DFT results

crystal & space group & functional & magnetic moment [Bohr magnetons per atom] \\
\hline
cubic Zr$_5$Zn$_3$ & Im$\bar{3}$m & DFT (r2SCAN) & 0.0 \\
tetragonal LaMn$_2$ThTe$_8$ & P4mm & r2SCAN+rVV10 & 0.0 \\
Tl4BaSe7 & P4/mbm & r2SCAN+rVV10 & 0.0 \\
tetragonal Cr$_2$SnO$_6$ & P4$_2$/mnm & r2SCAN+U & 0.4 \\